First-principles data

## cubic Ba1 Pb3 Se4 in Pm-3m, no. 221
PET-OMAD-S (machine-learned potential) results
Hill-averaged shear modulus G<sub>H</sub>: 21.09 GPa
VRH Young's modulus: 54.82 GPa
frequency of the highest optical mode at Γ in the computed cell: 166.8 1/cm
formation energy referenced to the Fm-3m phases of BaSe and PbSe: 17.00 meV/atom
Poisson's ratio from the Hill-averaged bulk and shear moduli: 0.300
polycrystalline longitudinal sound velocity: 3.164 km s⁻¹